DFT results

Q: What does r²SCAN give for PtSSe in P21/m (remark: doubtful: it includes the strain energy of another functional's geometry)?
A: The formation energy is -0.4 eV/atom.

Q: What does MACE-MPA-0 (machine-learned potential) give for the (100) face of Mg3H2Cl4 in I4/mmm (10.9 Å thick)?
A: The surface energy is 0.1 J/m2.

Q: What does DFT-LDA give for the (11-20) face of CoAuSi4 in R-3m (5.9 Å thick)?
A: The density of states within about 0.2 eV of the Fermi level is 0.451 states/eV per atom.

Task: estimate the r²SCAN result for a substitutional aluminum impurity at the silicon site in rocksalt SiC (6.25% Al substitution) (remark: doubtful).
Answer: density of states within about 0.4 eV of the Fermi level 0.137 states/eV per atom

Task: estimate the DFT-LDA result for the (0001) face of alpha-quartz GeO2 (11.6 Å thick).
Answer: electron affinity 5.5 eV

Task: estimate the rVV10 result for SnCuO2 in P4mm.
Answer: lattice constant a 3.883 Å, density 5.609 g/cm³ and mean distance to the nearest neighbour 2.051 Å

Task: estimate the GGA-PBE result for the (10-10) face of MoRe in R-3m (5.6 Å thick).
Answer: work function 4.4 eV

Q: What does r²SCAN+rVV10 give for a 2D slab of MoSeTe in P6_3mc (2-layer) (remark: doubtful)?
A: The ionization potential is 4.3 eV.

Task: estimate the SevenNet-l3i5+D3(BJ) (machine-learned potential) result for RbAlHf2S5O in Amm2.
Answer: formation energy -1.6 eV/atom

Task: estimate the HSE06@PBE result for a 2D slab of ordered MoSe1.5Te0.5 in Pmc2_1 (2-layer) (remark: doubtful).
Answer: ionization potential 4.7 eV

Task: estimate the r²SCAN+SOC result for a neutral lithium-on-mercury antisite defect in Hg3Li in P6_3/mmc (24-site supercell, μ_Li at the Li-rich limit) (remark: doubtful: it includes the strain energy of another functional's geometry).
Answer: formation energy -0.7 eV

Q: What does AM05 give for Sc4MgZnS8 in F-43m?
A: The calculated widest gap near the Fermi level is 0.892 eV and the calculated gap between filled and empty levels is 0.892 eV.

Task: estimate the SevenNet-l3i5 (machine-learned potential) result for the (100) face of BaZnOS in Cmcm (9.8 Å thick).
Answer: surface energy 0.5 J/m2

Q: What does HSE06@PBE give for a neutral germanium-on-silicon antisite defect (next to 1 Ge and 3 Si) in ordered Si0.5Ge0.5 in R3m (32-atom supercell under +0.5% (0001) biaxial strain ({111} of the parent cubic lattice))?
A: The calculated widest gap near the Fermi level is 0.976 eV and the calculated gap between filled and empty levels is 0.976 eV.
When Si0.5Ge0.5 (alloy, amorphous) is measured, the optical gap is 1.45 eV (film, hydrogenated a-Si,Ge:H, about 50 at.% Ge, glow discharge, Tauc plot).

Q: What does HSE06@PBE give for a 2D slab of WMoS2Se2 in Cm (1 ML)?
A: The electron affinity is 3.6 eV.

Task: estimate the DFT-LDA result for the (100) surface of MgZr2TiBi2 in Immm (6.3 Å film) (remark: doubtful: the cell's symmetry or starting geometry may have kept it from a lower structure).
Answer: work function 3.6 eV

Q: What does GGA-PBE give for a (100) film of Ni2MnGa (about 8 Å thick ({110} on the underlying tetragonal axes), with Re for the outermost Mn)?
A: The work function is 4.9 eV.

Task: estimate the GGA-PBE result for the (11-20) face of MoRh in P-6m2 (6.9 Å thick).
Answer: work function 4.3 eV

Task: estimate the GGA-PBEsol result for ordered Hf0.25Ti0.75N in Cmmm.
Answer: lattice constant a 6.054 Å, lattice constant b 8.579 Å and lattice constant c 3.040 Å

Q: What does r²SCAN give for Al2Ga4P3As3 in P1?
A: The shear modulus (Hill average) is 50.87 GPa, the Young's modulus (Hill average) is 126.1 GPa, the highest zone-centre vibration of the computed cell is 423.4 cm⁻¹, the Poisson's ratio (Hill average) is 0.240, the Vickers hardness (empirical estimate) is 7.681 GPa and the longitudinal speed of sound in a polycrystal is 5.965 km/s.

Task: estimate the HSE06@PBE result for a (0001) film of Ga2O3 (about 9 Å thick, with In for the outermost Ga).
Answer: calculated band gap 3.3 eV

Q: What does DFT-LDA give for the (0001) face of beta-Si3N4 (5.8 Å thick)?
A: The ionization potential is 6.4 eV.

Task: estimate the GGA-PBEsol result for the (110) face of L10 CoNi in P4/mmm (5.1 Å thick).
Answer: work function 4.9 eV

Task: estimate the GGA-PBEsol result for the (110) face of CuZr2 in I4/mmm (9.0 Å thick).
Answer: calculated band gap 0.0 eV
In the lab, bulk CuZr2 (I4/mmm) shows a band gap of 0 eV (a metal, no gap).